Compound  System  Method  Remark  Result
freestanding Hf0.5Zr0.5O2 membrane with (010) faces and 6 cation layers, derived from the polar oIII polymorph (Pca2_1)  polar axis along c, alternating Hf and Zr planes, 1 HCl adsorbed per 27 Å² surface cell on each side  r2SCAN+rVV10  not checked against measurements; sensitive to the arrangement of H  size of the vacuum-level shift from one face to the other 0.00 eV; change in ionization potential relative to the bare film (from the bulk VBM, averaged over both surfaces) 0.55 eV
M-phase (P21/c) ZrO2 (111) film with 5 layers of metal ions and vacuum on both sides  NH3 coverage of 1 per 49 Å² on each side  r2SCAN+rVV10  not checked against measurements; sensitive to the arrangement of H  size of the vacuum-level shift from one face to the other 0.00 eV; change in ionization potential relative to the bare film (from the bulk VBM, averaged over both surfaces) -1.14 eV
a free-standing (100) film of 8 cation layers cut from tetragonal (P42/nmc) HfO2  indexed on a 3.6 × 3.6 × 5.2 Å cell, with 3 NH3 taken up on each face per 37 Å² cell  LDA on r2SCAN+rVV10 geometries  not checked against measurements; some molecules are loosely bound and turn easily; sensitive to the arrangement of H  size of the vacuum-level shift from one face to the other 0.05 eV